Calculated properties

Si (110)/NiSi2 interface, with Al segregation
functional: r2SCAN with HSE06 band edges
remark: this method failed its lab check
ΦBn: 0.45 eV
ΦBp: 0.67 eV

Au(001) on SnO2(100) (rutile structure)
functional: r2SCAN+rVV10
remark: this method failed a lab check: a work of adhesion's change between two substrates
interfacial cleavage energy: 0.79 J/m²
work of adhesion (lesser of the work of separation and twice the metal surface energy): 0.79 J/m²
equilibrium wetting angle θeq: 116 deg

Pm-3m LaMg(110) on P213 RuSi(110)
functional: r2SCAN+rVV10
shortest interfacial contact distance: 2.70 Å
interface dipole: -1.96 eV

crystalline PtW/ZrO2, with 7 interfacial O atoms per nm²
functional: r2SCAN with HSE06 band edges
remark: a learned potential made the glass; doubtful
ΦBp: 2.548 eV

BN (110) [F-43m] covered by YZn (110) [Pm-3m]
functional: r2SCAN+rVV10 with HSE06 band edges
remark: this method failed a lab check: a barrier's change between two metals on one substrate
ΦBn: 2.75 eV
ΦBp: 3.04 eV

film of AlGaAs2 (100) [P-4m2] [zincblende (110)] on MgMoN2 (10-12) [P63/mmc]
functional: r2SCAN+rVV10
work of separation (WoS): 1.37 J/m²
shortest interfacial contact distance: 1.85 Å
interface dipole: 0.33 eV

Pca21 ZrO2(100) on Im-3m Nb(100)
functional: r2SCAN+rVV10
remark: an idealized interface; this method failed its lab check
ion-relaxed inverse interfacial capacitance Ci⁻¹: -0.3 m²/F
interface contribution to EOT (relaxed ions): -0.1 Å

AlGaAs2 (001)/YAu interface
functional: DFT-r2SCAN
γ_int: -0.43 J/m²